Simulation summary

anti-bixbyite magnesium nitride, Sr_{Mg} center, 1 in 24 by BEEF-vdW (remark: doubtful: it includes the strain energy of another functional's geometry) → substitution energy 1.66 eV
Pd4Zn2SnGe [P4/mmm], Ni_{Zn} center (8-fold site), 1 in 8 by PET-OMat-S (machine-learned potential) → substitution energy 0.73 eV
chalcopyrite copper aluminium diselenide, Pd_{Cu} center, 1 in 16 by SevenNet-0+D3(BJ) (machine-learned potential) → substitution energy 0.38 eV
YMnCo4 [F-43m], Cd_{Mn} center, 1 in 4 by MACE-MPA-0 (machine-learned potential) → substitution energy 0.04 eV
B2 PdIn, Ca_{In} center, 1 in 16 by hybrid DFT (HSE06) (remark: doubtful) → substitution energy -0.36 eV
CaCu2P2 [I4/mmm], Cl_{P} center, 1 in 18 by hybrid DFT (HSE06) → substitution energy 0.05 eV
In3Ga3PSb5 [Cm], Hg substituting for In (next to 1 P and 3 Sb), 1 in 9 by DFT (PBEsol) → substitution energy 0.57 eV
TiMoSe3Te [P3m1], P_{Se} center (site 2 of 3), 1 in 12 by MACE-MPA-0 (machine-learned potential) (remark: doubtful: it includes the strain energy of another functional's geometry) → substitution energy 1.01 eV
TiSi2 [P3212], Bi substituting for Ti, 1 in 9 by DFT (LDA) (remark: doubtful: it includes the strain energy of another functional's geometry) → substitution energy 5.28 eV
La2Cu2Ga [P4/mbm], Zn_{Ga} center, 1 in 6 by hybrid DFT (HSE06) (remark: doubtful: it includes the strain energy of another functional's geometry) → substitution energy 0.62 eV
4H-germanium, Cd_{Ge} center (site 2 of 2), 1 in 72 by DFT (PBEsol) (remark: doubtful) → substitution energy 1.13 eV
SrCa3Zn2 [P4mm], Cu substituting for Zn (next to 4 Ca and 4 Sr), 1 in 8 by OFR2 (remark: doubtful: it includes the strain energy of another functional's geometry) → substitution energy 0.53 eV